Computed values

## diamond cubic Si (Fd$\bar{3}$m), pair made of a H interstitial defect and substitutional Ge ($\mathrm{H_{i}}$–$\mathrm{Ge_{Si}}$), charge 0, spin 1/2, about C3v symmetry, nucleus: Si with 1 H at 1.58 Å and 3 Si at 2.32 Å, 3.29 Å from the atom with the most spin
PBEsol on HSE06 geometries results
remark: this charge is never the stable one; probably depends on the cell's size; the isotropic part lacks core polarization
A$_{iso}$(²⁹Si): -59.7 MHz
anisotropic ²⁹Si hyperfine constant b (A∥ = a + 2b): -13.9 MHz